Crystal  Symmetry  Case  Method  Remark  Result
V3B2  P4/mbm  (201) surface, ending in B over V  r2SCAN  -  half the trace of the surface stress tensor (tensile positive) 3.4 N/m
m-HfO2  -  carbon–vacancy complex (CO–VO)  HSE06  shallow levels aren't counted  lowest stable q -2 e
orthorhombic RbFeS2(010) surface  Immm  S-terminated, with Rb2Fe2S2 beneath  r2SCAN+rVV10  -  out-of-plane displacement of outer sulfur atoms (positive away from the slab centre) -0.09 Å
monoclinic In2GeSe4(201) surface  C2/m  Se-terminated, with Se and In beneath  r2SCAN+rVV10  -  surface energy per unit area 0.28 J/m^2